Sr2AgPdNi7Au (P-6m2, No. 187); BEEF-vdW (remark: doubtful: it includes the strain energy of another functional's geometry); E_mix (ref. Sr2AgPdAu8 and Sr2AgPdNi8, both P-6m2): 16.53 meV atom⁻¹